Simulation summary

At the DD-PBE0 on HSE06 geometries level, S incorporated on the N sublattice complexed with a Ga vacancy (SN–VGa) in wurtzite GaN [P63mc, no. 186] (charge +1, spin 3/2, about C3v symmetry, nucleus: Ga with 3 N at 1.92 to 1.93 Å and 1 S at 2.29 Å, 3.32 Å from the atom with the most spin, mean of 3 alike) (remark: the ground state is unsure; the isotropic part lacks core polarization) shows an isotropic hyperfine parameter a(⁶⁹Ga) of -0.24 MHz and a dipolar hyperfine coupling T(⁶⁹Ga) (A∥ = A_iso + 2T) of 1.03 MHz.